Computed values

| crystal | symmetry | case | method | remark | result |
|---|---|---|---|---|---|
| monoclinic ZrO₂ | - | Ta-Y pair (TaZr–YZr), charge +1, spin 1/2, about C1 symmetry, nucleus: O with 1 Ta at 1.91 Å, 1 Zr at 2.22 Å and 1 Y at 2.23 Å, 2.86 Å from the atom with the most spin | r2SCAN on HSE06 geometries | in a test radical the isotropic part was over 25% off the all-electron value | isotropic ¹⁷O hyperfine constant A_iso -7.28 MHz; electron–nuclear dipolar coupling constant T for ¹⁷O (A∥ = A_iso + 2T) -6.69 MHz |
| α-Al₂O₃ | R3̄c | Ge-Si pair (GeAl–SiAl), charge +1, spin 1/2, about C1 symmetry, nucleus: O with 3 Al at 1.85 to 1.98 Å and 1 Ge at 1.95 Å, 1.95 Å from the atom with the most spin | PBEsol on HSE06 geometries | this charge is never the stable one | isotropic ¹⁷O hyperfine constant A_iso -136 MHz; electron–nuclear dipolar coupling constant T for ¹⁷O (A∥ = A_iso + 2T) -19.9 MHz; ¹⁷O NQCC 2.67 MHz; Voronoi atomic spin population ρ 0.125 electrons |
| baddeleyite-type HfO₂ | - | La-W pair (LaHf–WHf), charge -1, spin 1, about C1 symmetry, nucleus: O with 2 Hf at 2.05 to 2.09 Å and 1 W at 2.08 Å, 2.08 Å from the atom with the most spin | r2SCAN on HSE06 geometries | in a test radical the isotropic part was over 25% off the all-electron value | isotropic ¹⁷O hyperfine constant A_iso -2.04 MHz; electron–nuclear dipolar coupling constant T for ¹⁷O (A∥ = A_iso + 2T) -2.49 MHz |